First-principles data

According to r2SCAN+rVV10 with HSE06 band edges, a Pd7Se2(001) [P2_1/c] contact on KMgH3(110) [Pm-3m] (remark: this method failed a lab check: a barrier's change between two metals on one substrate) has an n-type Schottky barrier height of 0.51 eV and a p-type Schottky barrier height of 3.10 eV. At the r2SCAN+rVV10 with HSE06 band edges level, Pm-3m SrTl(111) on P63/mmc AgCoO2(0001) (remark: this method failed a lab check: a barrier's change between two metals on one substrate) shows an n-type Schottky barrier height of 1.14 eV and a p-type Schottky barrier height of 1.66 eV. At the r²SCAN level, Al_Ge or Al_Si substitutional defect at the PtSi(110)/Si0.5Ge0.5(111) interface (1.25×10¹⁴ per cm²) (remark: the Fermi level reaches a band edge; an idealized interface; this method failed its lab check) shows a Φ_Bn of 0.66 eV and a hole Schottky barrier height of -0.07 eV. According to r2SCAN with HSE06 band edges, Ti3Pt5 on Si(110) (remark: this method failed its lab check) has an n-type Schottky barrier height of 0.62 eV and a p-type Schottky barrier height of 0.50 eV.